First-principles data

| compound | symmetry | case | functional | theoretical energy band gap [eV] |
|---|---|---|---|---|
| Nb2Re3 | C2/m | - | HSE06 hybrid DFT | 0.0 |
| Ba3SrTa2O9 | P-3m1 | under biaxial strain of -1% in the (0001) plane | HSE12s | 5.2 |
| CsCl-type LuPd | Pm-3m | - | WC | 0.0 |
| RbY2CsS4 | P-6m2 | - | PBEsol+SOC | 2.1 |